[rev-vdW-DF2] adsorbed Si₃H₈ on the silicon-terminated (111) surface of CoSi₂ already bearing 6.3 CH₂CHCH₂ per square nanometer, slab cell with a surface area of 1.12 nm² (remark: the surface itself rearranges; the search may have missed a lower arrangement of the layer): longest Si-H bond length within the adsorbate = 1.50 Å, Si-Si bond length within the adsorbate = 2.35 Å
[rev-vdW-DF2] Si3H8 adsorbed on Ni/Si-terminated NiSi(111) (remark: some starts fell apart, so it may be short-lived): longest Si-H bond length within the adsorbate = 1.55 Å, Si-Si bond length within the adsorbate = 2.35 Å
[rev-vdW-DF2] SiH₂CH₂CHCH₂ adsorbed on Si-terminated MnP-type RhSi(011) (axes b < a < c): longest Si-H bond length within the adsorbate = 1.65 Å